rVV10 predicts that a two-dimensional crystal of rhombohedral BiPbTi$_2$O$_6$ [R3, no. 146] (1L nanosheet) has an avg. NN distance r$_{NN}$ of 2.032 Å, an out-of-plane distance between the outermost atoms of 4.558 Å and a lattice parameter a of 5.190 Å.

DFT-PBEsol gives the monoclinic AlSc$_3$N$_4$(010) surface [P2$_1$/m, no. 11] (7.7 Å thick layer) an avg. NN distance r$_{NN}$ of 2.043 Å, a geometric slab thickness excluding atomic radii of 6.218 Å and a closest atom–atom distance of 1.880 Å.

DFT-PBEsol predicts that the (010) surface of fergusonite YNbO4 [C2/c] (10.9 Å film) has an avg. NN distance r$_{NN}$ of 1.927 Å, a geometric slab thickness excluding atomic radii of 10.10 Å and a closest atom–atom distance of 1.837 Å.

DFT-PBEsol gives the orthorhombic Co$_2$Ir(100) surface [Immm, no. 71] (3.9 Å thick layer) (remark: doubtful) an avg. NN distance r$_{NN}$ of 2.357 Å, a geometric slab thickness excluding atomic radii of 2.446 Å and a closest atom–atom distance of 2.260 Å.

DFT-PBE gives the (001) surface of B20 PtAl [P213] (4.9 Å film) an avg. NN distance r$_{NN}$ of 2.522 Å, a geometric slab thickness excluding atomic radii of 3.119 Å and a closest atom–atom distance of 2.500 Å.

DFT-PBE predicts that a two-dimensional crystal of Sn$_3$ZrHf$_2$Se$_{12}$ has an avg. NN distance r$_{NN}$ of 2.707 Å, an out-of-plane distance between the outermost atoms of 3.197 Å, a lattice parameter a of 7.738 Å, a unit cell dimension b of 10.16 Å, an avg. distance from Hf to its 6 NNs of 2.701 Å and an avg. distance from Zr to its 6 NNs of 2.720 Å.

DFT (LDA) predicts that the (11-20) surface of Ti2CN [R-3m] (8.9 Å film) has an avg. NN distance r$_{NN}$ of 2.034 Å, a geometric slab thickness excluding atomic radii of 7.514 Å and a closest atom–atom distance of 1.975 Å.

DFT-PBE gives the rutile-type rhodium dioxide(001) surface (9.3 Å thick layer) an avg. NN distance r$_{NN}$ of 1.919 Å, a geometric slab thickness excluding atomic radii of 7.874 Å and a closest atom–atom distance of 1.883 Å.

DFT-PBE gives the orthorhombic hafnium oxide(010) surface [Pca2$_1$, no. 29] (15.1 Å thick layer) an avg. NN distance r$_{NN}$ of 2.063 Å, a geometric slab thickness excluding atomic radii of 14.35 Å and a closest atom–atom distance of 1.961 Å.

DFT-PBE gives the matlockite-type lanthanum oxychloride(100) surface (10.3 Å thick layer) an avg. NN distance r$_{NN}$ of 2.584 Å, a geometric slab thickness excluding atomic radii of 8.323 Å and a closest atom–atom distance of 2.273 Å.

PBE+D3(BJ) gives a sheet of 1T-SnSe2 [P-3m1] (5 layers) an avg. NN distance r$_{NN}$ of 2.731 Å, an out-of-plane distance between the outermost atoms of 27.26 Å and a mean layer spacing of 6.016 Å.

DFT-PBE predicts that the orthorhombic SnSiO$_4$(010) surface [Cmmm, no. 65] (9.8 Å thick layer) has an avg. NN distance r$_{NN}$ of 1.863 Å, a geometric slab thickness excluding atomic radii of 8.844 Å and a closest atom–atom distance of 1.737 Å.

DFT-PBE gives the orthorhombic MoW$_3$Si$_8$(010) surface [Immm, no. 71] (3.9 Å thick layer) an avg. NN distance r$_{NN}$ of 2.515 Å, a geometric slab thickness excluding atomic radii of 2.492 Å and a closest atom–atom distance of 2.462 Å.

DFT-PBEsol predicts that the (001) surface of AuO2 [I41/amd] (9.5 Å film) has an avg. NN distance r$_{NN}$ of 2.065 Å, a geometric slab thickness excluding atomic radii of 8.148 Å and a closest atom–atom distance of 2.008 Å.

DFT-PBEsol gives the rhombohedral AlVO$_3$(0001) surface [R$\bar{3}$, no. 148] (18.2 Å thick layer) an avg. NN distance r$_{NN}$ of 1.874 Å, a geometric slab thickness excluding atomic radii of 16.80 Å and a closest atom–atom distance of 1.805 Å.

DFT-r2SCAN gives the rutile zinc fluoride(110) surface [P4$_2$/mnm, no. 136] (6.8 Å thick layer) an avg. NN distance r$_{NN}$ of 1.967 Å, a geometric slab thickness excluding atomic radii of 6.222 Å and a closest atom–atom distance of 1.926 Å.

DFT-PBEsol gives the (100) surface of Sr2Bi [I4/mmm] (5.0 Å film) an avg. NN distance r$_{NN}$ of 3.315 Å, a geometric slab thickness excluding atomic radii of 4.367 Å and a closest atom–atom distance of 3.266 Å.

DFT-r2SCAN gives the CuAl2-type RhZr$_2$(101) surface (4.2 Å thick layer) an avg. NN distance r$_{NN}$ of 2.553 Å, a geometric slab thickness excluding atomic radii of 2.559 Å and a closest atom–atom distance of 2.487 Å.

DFT-r2SCAN gives the tetragonal BiNa$_3$O$_4$(100) surface [I$\bar{4}$2m, no. 121] (13.1 Å thick layer) an avg. NN distance r$_{NN}$ of 2.090 Å, a geometric slab thickness excluding atomic radii of 12.26 Å and a closest atom–atom distance of 1.980 Å.

PBE+D3(BJ) gives a two-dimensional crystal of rhombohedral yttrium(III) selenide [R$\bar{3}$m, no. 166] (layer count 2) an avg. NN distance r$_{NN}$ of 2.789 Å, an out-of-plane distance between the outermost atoms of 15.97 Å and a mean layer spacing of 9.488 Å.

DFT-PBEsol predicts that the orthorhombic platinum digermanide(001) surface [Pnnm, no. 58] (5.8 Å thick layer) has an avg. NN distance r$_{NN}$ of 2.425 Å, a geometric slab thickness excluding atomic radii of 4.152 Å and a closest atom–atom distance of 2.409 Å.

DFT-r2SCAN predicts that the body-centered cubic tantalum(110) surface (13.9 Å thick layer) has an avg. NN distance r$_{NN}$ of 2.806 Å, a geometric slab thickness excluding atomic radii of 11.48 Å and a closest atom–atom distance of 2.779 Å.

DFT-r2SCAN predicts that the cubic cadmium oxide(001) surface [Fm$\bar{3}$m, no. 225] (11.8 Å thick layer) has an avg. NN distance r$_{NN}$ of 2.358 Å, a geometric slab thickness excluding atomic radii of 9.468 Å and a closest atom–atom distance of 2.351 Å.

DFT-PBE gives the hexagonal IrMn$_3$(0001) surface [P6$_3$/mmc, no. 194] (6.1 Å thick layer) (remark: doubtful) an avg. NN distance r$_{NN}$ of 2.423 Å, a geometric slab thickness excluding atomic radii of 3.968 Å and a closest atom–atom distance of 2.390 Å.

DFT-PBE gives the (10-10) surface of Hf2ZrCN2 [P-3m1] (11.3 Å film) an avg. NN distance r$_{NN}$ of 2.180 Å, a geometric slab thickness excluding atomic radii of 9.923 Å and a closest atom–atom distance of 2.026 Å.

DFT-PBE gives the orthorhombic AuCoGe$_2$(100) surface [Pmn2$_1$, no. 31] (7.3 Å thick layer) an avg. NN distance r$_{NN}$ of 2.388 Å, a geometric slab thickness excluding atomic radii of 5.972 Å and a closest atom–atom distance of 2.289 Å.

DFT-PBE gives the (10-10) surface of NiAs-type SnCu [P63/mmc] (10.9 Å film) an avg. NN distance r$_{NN}$ of 2.605 Å, a geometric slab thickness excluding atomic radii of 9.258 Å and a closest atom–atom distance of 2.523 Å.

DFT (LDA) gives the orthorhombic NiFe$_3$B$_2$(110) surface [Fmm2, no. 42] (5.3 Å thick layer) an avg. NN distance r$_{NN}$ of 2.021 Å, a geometric slab thickness excluding atomic radii of 4.487 Å and a closest atom–atom distance of 1.936 Å.

DFT (LDA) predicts that the fluorite-type nickel disilicide(111) surface (15.5 Å thick layer) has an avg. NN distance r$_{NN}$ of 2.304 Å, a geometric slab thickness excluding atomic radii of 13.73 Å and a closest atom–atom distance of 2.280 Å.

DFT-PBEsol predicts that the monoclinic Ga$_4$P$_2$AsSb(010) surface [Cm, no. 8] (8.0 Å thick layer) has an avg. NN distance r$_{NN}$ of 2.387 Å, a geometric slab thickness excluding atomic radii of 7.010 Å and a closest atom–atom distance of 2.322 Å.

DFT-PBE gives the orthorhombic RuMnP$_2$(010) surface [Pmc2$_1$, no. 26] (12.2 Å thick layer) an avg. NN distance r$_{NN}$ of 2.255 Å, a geometric slab thickness excluding atomic radii of 11.16 Å and a closest atom–atom distance of 2.236 Å.

DFT-PBE predicts that the orthorhombic Al$_2$GaIn$_2$Sb$_5$(100) surface [Imm2, no. 44] (9.1 Å thick layer) has an avg. NN distance r$_{NN}$ of 2.721 Å, a geometric slab thickness excluding atomic radii of 7.611 Å and a closest atom–atom distance of 2.674 Å.